DFT results

According to PBE+D3(BJ), a neutral Cd vacancy in spinel CdIn2O4 in Fd-3m (28-atom cell) has a net spin magnetic moment per cell of 2 μB and a highest spin moment of any atom of 0.477 μB.
According to PBEsol, the (111) surface plane of cubic Ru in Fm-3m, #225 (15.4 Å thick) has a work function φ of 5.22 eV. As measured, Ru (hcp, P63/mmc) has a work function of 4.71 eV (298 K).
At the LDA level, hexagonal NbSiC2 in P63mc, #186 shows a near-Fermi-level density of states (DOS, window half-width ≈ 0.2 eV) of 0.429 states/eV per atom, a Hill shear modulus of 83.14 GPa, an aggregate Young's modulus Y (VRH) of 220.1 GPa, an elastic stiffness coefficient c11 of 371.2 GPa, an elastic stiffness coefficient c12 of 121.2 GPa and an elastic stiffness coefficient c13 of 119.3 GPa.
According to PBE, the (010) surface plane of monoclinic AsSbSTe2 in C2/m, #12 (8.1 Å thick) has an E_vac − E_VBM of 4.86 eV.
At the PBEsol level, C substituting for N (next to 2 Ge and 2 Hf) in Hf3Ge3N8 in Imm2 (1 in 16) shows a net spin magnetic moment per cell of 1 μB and a highest spin moment of any atom of 0.327 μB.
According to PBEsol, monoclinic ordered Cd0.75Hg0.25Se in Pc, #7 has a volume per atom of 28.5 Å3/atom.
At the r2SCAN level, a Zn-on-Al substitution (10-fold site) in alpha-La3Al11 (4.55% Zn substitution) shows a lattice parameter a of 4.419 angstrom, a length of lattice vector b of 10.13 angstrom, a cell parameter along the c axis of 13.05 angstrom, a mean dopant-site bond length (CN = 10) of 2.925 angstrom and a relative change in volume per atom of -0.349 %.
At the mBJ level, orthorhombic Sc2AlN3 in Immm, #71 shows a directionally averaged hole effective mass (harmonic mean) of 0.449 m₀.
According to MACE-MPA-0 (machine-learned potential), a Zn-on-Pd substitution in tetragonal IrPdGe in P4/nmm, #129 (sublattice concentration 1/8) has a ΔE_sub of -0.27 eV.
At the SevenNet-l3i5 (machine-learned potential) level, rhombohedral ordered Mg0.5Zn0.5SnO3 in R3, #146 shows a volume per atom of 11.8 Å3/atom.
At the PBEsol level, monoclinic Y2SiGeO7 in Cm, #8 shows a relative permittivity εr (electronic contribution, averaged over directions) of 3.390 and an isotropically averaged refractive index n(λ → ∞) of 1.841.
According to PBEsol, the (110) surface of NiAl4 in I4/m (8.6 Å film) has a near-Fermi-level density of states (DOS, window half-width ≈ 0.2 eV) of 0.438 states/eV per atom.